## KCe(SO$_{4}$)$_{2}$·H$_{2}$O (space group No. 14)
r2SCAN+U results
nearest neighbours (H–O): 0.98 Å
nearest neighbours (S–O): 1.47 Å
nearest neighbours (Ce–O): 2.44 Å
nearest neighbours (K–O): 2.79 Å

## BaPd$_{5}$Bi$_{2}$ intermetallic (space group No. 71)
r2SCAN results
nearest neighbours (Pd–Bi): 2.70 Å
nearest neighbours (Pd–Pd): 2.72 Å
nearest neighbours (Ba–Pd): 3.42 Å